- hexagonal NbS (niobium monosulfide) (P6̄m2), (112̄0) slab, 9.8 Å thick film: optB88-vdW γ_surf 1.45 J m⁻²
- (101̄0)-oriented trigonal Au1 Cu3 Sn4 surface (P3̄m1), 10.8 Å thick film: r²SCAN γ_surf 0.80 J m⁻²
- (110)-oriented rocksalt sodium chloride surface (Fm3̄m), 4.0 Å thick film: MS2 (remark: doubtful: it includes the strain energy of another functional's geometry) γ_surf 0.31 J m⁻²; vs observed: NaCl (Fm-3m): surface energy = 0.3 J/m² (experimental)
- (110)-oriented zincblende gallium bismuthide surface, 11.2 Å thick film: vdW-DF-cx γ_surf 0.49 J m⁻²